Simulation summary

orthorhombic ZnNi8Si2 (Immm), (001)-oriented surface, 15.8-Å-thick slab / HSE06 / calculated energy gap: 0.00 eV
monoclinic InSc5YN7 (Cm), nitrogen-site sulfur (site 3 of 7), 1 of 28 replaced / r²SCAN / ΔE_sub: 0.79 eV
Sc2Sb (P4/nmm), (101) surface, 7.3 Å film / r2SCAN+SOC (remark: doubtful: it includes the strain energy of another functional's geometry) / surface energy: 1.49 J m⁻²
tetragonal Pd2SrP4 (I4/mmm), (100)-oriented surface, 3.4-Å-thick slab / mBEEF (remark: doubtful: it includes the strain energy of another functional's geometry) / surface energy: 0.67 J m⁻²
Nb3Rh (Pm-3n), W substituting for Nb, 1 in 24 / PBEsol / ΔE_sub: 0.47 eV
rhombohedral Cu2NiBa (R3m) / SevenNet-0 (machine-learned potential) / K0: 43 GPa
tetragonal PdY2Ca (P4/mmm) / HSE06 / calculated energy gap: 0.00 eV
hexagonal Ag2Ba2AsSb (P-6m2), (11-20)-oriented surface, 9.4-Å-thick slab / r2SCAN+D3(BJ)-ATM / IP: 3.58 eV